DFT results

formula & case & functional & remark & energy of the heaped or upright form less the flat-lying form [eV] \\
\hline
a 5-atom Ti cluster on bare TiN(100) & unreacted with the surface & RPBE & the same calculation in r2SCAN+rVV10 missed its lab check & 0.13 \\
cluster of 6 silver atoms on an octahedrally coordinated (1T) HfS2 monolayer & without surface reaction & DFT (PBEsol) & the same calculation in r2SCAN+rVV10 missed its lab check & -0.60 \\
Co5/Co(0001) & without surface reaction & RPBE & the same calculation in r2SCAN+rVV10 missed its lab check & 0.81 \\
Cu3/Cu(111) & without surface reaction & DFT (PBEsol) & the same calculation in r2SCAN+rVV10 missed its lab check & 1.12 \\
Pt(111)-supported Au3 cluster & without surface reaction & DFT (PBEsol) & the same calculation in r2SCAN+rVV10 missed its lab check & 0.67 \\
Mo(110)-supported Au2 cluster & without surface reaction & DFT (PBEsol) & the same calculation in r2SCAN+rVV10 missed its lab check; the heaped form may be barely stable, or a saddle & 2.09 \\
Ti_4/Si(100)-p(2×2), clean, asymmetric dimers & without surface reaction & HSE06+D3(BJ)//r2SCAN+rVV10 & the same calculation in r2SCAN+rVV10 missed its lab check; may include a change of the surface itself; an atom lies within the surface; a much lower form may have been missed; the program warned about an electronic state; the flat form isn't level & 1.07 \\
3-atom tungsten nucleus on the surface of monolayer MoTe2 & without surface reaction & DFT (PBEsol) & the same calculation in r2SCAN+rVV10 missed its lab check; the flat form isn't level & 0.12 \\
copper cluster (n = 6) on a bare InP(110) substrate & without surface reaction & rev-vdW-DF2 & the same calculation in r2SCAN+rVV10 missed its lab check; may include a change of the surface itself; an atom lies within the surface; rests on an intact structure that is metastable against reacting with the surface; the flat form isn't level & -0.14 \\
iridium cluster (n = 6) on a bare MgO(100) substrate & without surface reaction & r2SCAN+rVV10 & this method missed its lab check; the program warned about an electronic state & -2.09 \\
a 5-atom Sn cluster on bare tetragonal W2N(001), of the β-Mo2N type & unreacted with the surface & DFT (PBEsol) & the same calculation in r2SCAN+rVV10 missed its lab check; the surface is metastable, as it has a lower form; the flat form isn't level & 1.13 \\
a 6-atom Ru cluster on bare β-Si3N4(0001) & unreacted with the surface & r2SCAN+rVV10 & this method missed its lab check; the surface is metastable, as it has a lower form & 1.13 \\
W(110)-supported Re4 cluster & without surface reaction & r2SCAN+rVV10 & this method missed its lab check & 2.57 \\
titanium cluster (n = 4) on a bare GaN(10-10) substrate & without surface reaction & DFT (PBEsol) & the same calculation in r2SCAN+rVV10 missed its lab check; a much lower form may have been missed; rests on an intact structure that is metastable against reacting with the surface; the flat form isn't level & 2.08 \\
Bi_6 cluster on the clean α-Al2O3(0001) surface & without surface reaction & r2SCAN+rVV10 & this method missed its lab check; the flat form isn't level & -0.58 \\
Ag(111)-supported Rh6 cluster & without surface reaction & RPBE & the same calculation in r2SCAN+rVV10 missed its lab check; the program warned about an electronic state & 0.18 \\